* the gas-phase reaction [Sr(NMe2)2]2 → 2 Sr(NMe2)2: ωB97M(2)//PBE0-D3(BJ) (remark: not checked against measurements) enthalpy change of dissociation at 298 K 266.0 kJ mol⁻¹
* gas-phase reaction [AlMe2Cl]2 → 2 AlMe2Cl: PBE0-D3(BJ) enthalpy change of dissociation at 298 K 132.5 kJ mol⁻¹, reaction entropy change at 298 K, 1 bar 191 J/(mol K)
* gas-phase reaction [Sc(SH)3]2 → 2 Sc(SH)3: PBE0-D3(BJ) (remark: not checked against measurements) enthalpy change of dissociation at 298 K 236.9 kJ mol⁻¹, reaction entropy change at 298 K, 1 bar 218 J/(mol K)
* gas-phase reaction [La(OEt)3]2 → 2 La(OEt)3: ωB97M(2)//PBE0-D3(BJ) (remark: not checked against measurements) enthalpy change of dissociation at 298 K 229.6 kJ mol⁻¹
* the gas-phase reaction [BiCl3]2 → 2 BiCl3: ωB97M-V//PBE0-D3(BJ) (remark: not checked against measurements) enthalpy change of dissociation at 298 K 48.5 kJ mol⁻¹, reaction Gibbs energy, Δ_rG, at T = 298 K and p = 1 bar 3 kJ mol⁻¹, reaction Gibbs energy, Δ_rG, at T = 500 K and p = 1 bar -33 kJ mol⁻¹, reaction Gibbs energy, Δ_rG, at T = 700 K and p = 1 bar -69 kJ mol⁻¹
* the gas-phase reaction [Ca(OiPr)2]2 → 2 Ca(OiPr)2: ωB97M-V//PBE0-D3(BJ) (remark: not checked against measurements) enthalpy change of dissociation at 298 K 250.8 kJ mol⁻¹, reaction Gibbs energy, Δ_rG, at T = 298 K and p = 1 bar 179 kJ mol⁻¹, reaction Gibbs energy, Δ_rG, at T = 500 K and p = 1 bar 128 kJ mol⁻¹, reaction Gibbs energy, Δ_rG, at T = 700 K and p = 1 bar 77 kJ mol⁻¹
* the gas-phase reaction [GaBr]2 → 2 GaBr: ωB97M(2)//PBE0-D3(BJ) enthalpy change of dissociation at 298 K 58.6 kJ mol⁻¹
* gas-phase reaction [AlMe2(OH)]2 → 2 AlMe2(OH): CCSD(T)//PBE0-D3(BJ) (remark: not checked against measurements) enthalpy change of dissociation at 298 K 232.7 kJ mol⁻¹
* gas-phase reaction [Mg(iPr)2]2 → 2 Mg(iPr)2: CCSD(T)//PBE0-D3(BJ) (remark: not checked against measurements) enthalpy change of dissociation at 298 K 116.7 kJ mol⁻¹
* gas-phase reaction Ta2Br10 → 2 TaBr5: optB88-vdW//PBE0-D3(BJ) (remark: not checked against measurements) ΔH_d at 298 K (dissociation) 50.0 kJ mol⁻¹
* gas-phase reaction [ZnMe(vinyl)]2 → 2 ZnMe(vinyl): r2SCAN-D4//PBE0-D3(BJ) (remark: not checked against measurements; the dimer is a loose pair) enthalpy change of dissociation at 298 K 34.3 kJ mol⁻¹
* gas-phase reaction [ZnHEt]2 → 2 ZnHEt: ωB97M-V//PBE0-D3(BJ) (remark: not checked against measurements) enthalpy change of dissociation at 298 K 38.2 kJ mol⁻¹, reaction Gibbs energy, Δ_rG, at T = 298 K and p = 1 bar -8 kJ mol⁻¹, reaction Gibbs energy, Δ_rG, at T = 500 K and p = 1 bar -45 kJ mol⁻¹, reaction Gibbs energy, Δ_rG, at T = 700 K and p = 1 bar -81 kJ mol⁻¹
* gas-phase reaction W2Cl10 → 2 WCl5: ωB97M(2)//PBE0-D3(BJ) (remark: not checked against measurements; spin-orbit coupling is treated only roughly; a ground state's spin is unsure) ΔH_d at 298 K (dissociation) 87.1 kJ mol⁻¹
* gas-phase reaction [Ag(NEt2)]2 → 2 Ag(NEt2): CCSD(T)//PBE0-D3(BJ) (remark: not checked against measurements) enthalpy change of dissociation at 298 K 208.9 kJ mol⁻¹
* gas-phase reaction [Cd(OEt)2]2 → 2 Cd(OEt)2: ωB97M(2)//PBE0-D3(BJ) (remark: not checked against measurements) enthalpy change of dissociation at 298 K 159.6 kJ mol⁻¹
* gas-phase reaction [Cu(NEt2)]2 → 2 Cu(NEt2): PBE0-D3(BJ) (remark: not checked against measurements) enthalpy change of dissociation at 298 K 239.6 kJ mol⁻¹, reaction entropy change at 298 K, 1 bar 193 J/(mol K)
* gas-phase reaction [Mg(SiH3)2]2 → 2 Mg(SiH3)2: ωB97M(2)//PBE0-D3(BJ) (remark: not checked against measurements) enthalpy change of dissociation at 298 K 87.5 kJ mol⁻¹
* gas-phase reaction Hf2Br8 → 2 HfBr4: r2SCAN-D4//PBE0-D3(BJ) (remark: not checked against measurements) ΔH_d at 298 K (dissociation) 14.9 kJ mol⁻¹
* gas-phase reaction [Ca(OMe)2]2 → 2 Ca(OMe)2: ωB97M(2)//PBE0-D3(BJ) (remark: not checked against measurements) enthalpy change of dissociation at 298 K 236.2 kJ mol⁻¹
* gas-phase reaction [La(NCO)3]2 → 2 La(NCO)3: ωB97M-V//PBE0-D3(BJ) (remark: not checked against measurements; unsure, as CCSD(T) disagrees; the dimer is a loose pair) enthalpy change of dissociation at 298 K 292.1 kJ mol⁻¹, reaction Gibbs energy, Δ_rG, at T = 298 K and p = 1 bar 219 kJ mol⁻¹, reaction Gibbs energy, Δ_rG, at T = 500 K and p = 1 bar 173 kJ mol⁻¹, reaction Gibbs energy, Δ_rG, at T = 700 K and p = 1 bar 129 kJ mol⁻¹
* the gas-phase reaction [GeCl2]2 → 2 GeCl2: CCSD(T)//PBE0-D3(BJ) (remark: not checked against measurements) enthalpy change of dissociation at 298 K 65.8 kJ mol⁻¹
* gas-phase reaction B2H6 → 2 BH3: ωB97M(2)//PBE0-D3(BJ) (remark: not checked against measurements) enthalpy change of dissociation at 298 K 167.3 kJ mol⁻¹
* the gas-phase reaction [InH2I]2 → 2 InH2I: ωB97M-V//PBE0-D3(BJ) (remark: not checked against measurements) enthalpy change of dissociation at 298 K 109.2 kJ mol⁻¹, reaction Gibbs energy, Δ_rG, at T = 298 K and p = 1 bar 61 kJ mol⁻¹, reaction Gibbs energy, Δ_rG, at T = 500 K and p = 1 bar 25 kJ mol⁻¹, reaction Gibbs energy, Δ_rG, at T = 700 K and p = 1 bar -9 kJ mol⁻¹
* gas-phase reaction [Pb(OMe)2]2 → 2 Pb(OMe)2: ωB97M-V//PBE0-D3(BJ) (remark: not checked against measurements) enthalpy change of dissociation at 298 K 178.5 kJ mol⁻¹, reaction Gibbs energy, Δ_rG, at T = 298 K and p = 1 bar 120 kJ mol⁻¹, reaction Gibbs energy, Δ_rG, at T = 500 K and p = 1 bar 79 kJ mol⁻¹, reaction Gibbs energy, Δ_rG, at T = 700 K and p = 1 bar 38 kJ mol⁻¹